| Formula | System | Functional | Remark | Result |
|---|---|---|---|---|
| dissociation of adsorbed MoO(NH2)Cl4 into adsorbed MoO(NH2)Cl3 and Cl on Mo/N-terminated β-Mo2N(001) | - | optB88-vdW//rev-vdW-DF2 | the same calculation in rev-vdW-DF2 missed its lab check | activation barrier relative to the adsorbed reactant 0.05 eV |
| the reaction cyclo[CH2CH2CH2CH2CH2CH2]* → cyclo[CH2CH2CH2CH2CH2CH]* + H* on Si-terminated tetragonal WSi2(112) | - | RPBE//rev-vdW-DF2 | the reactant is unbound in this method, so this means little | activation barrier relative to the adsorbed reactant 1.56 eV |
| reaction Ti(C6H6)2* → Ti(cyclo[CCHCHCHCHCH])(C6H6)* + H* on Si-terminated C49-TiSi2(021) (axes a < c < b) | - | rev-vdW-DF2 | this method missed its lab check | activation barrier relative to the adsorbed reactant 0.46 eV; E_TS − E(gas-phase reactant) -0.43 eV |
| the reaction CH3N(CH)NH2* → CH3NCH* + NH2* on Ni(111) | - | RPBE//rev-vdW-DF2 | - | activation barrier relative to the adsorbed reactant 0.52 eV |
| CO2(a) → CO(a) + O(a) on the Ru(0001) surface with a preadsorbed oxygen density of 11.8 atoms/nm² | 1.02 nm² surface supercell | rev-vdW-DF2 | this method missed its lab check on clean surfaces' barriers | activation barrier relative to the adsorbed reactant 1.36 eV; transition-state energy relative to the separately adsorbed products 1.47 eV; E_TS − E(gas-phase reactant) 1.15 eV |
| reaction Cu(acac)2* → Cu(acac)* + acac* on Al-terminated θ-CuAl2(001) precovered with 2.7 C2H5 per nm² | 1.83 nm² cell, acac: acetylacetonate | rev-vdW-DF2 | this method missed its lab check on clean surfaces' barriers; the surface itself rearranges; a bond is so stretched that an adsorbate may be little more than its pieces; it may split as it lands; the saddle has no imaginary mode on a rigid slab | activation barrier relative to the adsorbed reactant 0.31 eV |
| TiH(NH)F(ads) → Ti(NH)F(ads) + H(ads) on TiN(100) with mixed N/Ti termination | - | optB88-vdW//rev-vdW-DF2 | the same calculation in rev-vdW-DF2 missed its lab check | activation barrier relative to the adsorbed reactant 1.43 eV |
| CH3NH* → CH3* + NH* on Co/Si-terminated CoSi(100) | - | optB88-vdW//rev-vdW-DF2 | the same calculation in rev-vdW-DF2 missed its lab check | activation barrier relative to the adsorbed reactant 1.85 eV |